{"compound": "RuP2(001) with an AlN(10-10) overlayer", "method": "r2SCAN+rVV10", "interfacial work of separation [J m-2]": 2.44, "shortest interfacial contact distance [Å]": 1.79, "interface dipole Δ [eV]": -0.957}
{"compound": "K2PtCl6(100) with a NaF(100) overlayer", "method": "r2SCAN+rVV10", "interfacial work of separation [J m-2]": 0.156, "shortest interfacial contact distance [Å]": 2.80, "interface dipole Δ [eV]": -0.519}
{"compound": "P63/mmc BN(0001) on P42/ncm AuI(001)", "method": "r2SCAN+rVV10", "interfacial work of separation [J m-2]": 0.264, "shortest interfacial contact distance [Å]": 3.50, "interface dipole Δ [eV]": -0.138}
{"compound": "MgBr2(0001) with a cubic ZnS(111)A overlayer", "method": "r2SCAN+rVV10", "interfacial work of separation [J m-2]": 0.129, "shortest interfacial contact distance [Å]": 3.53, "interface dipole Δ [eV]": 0.0559}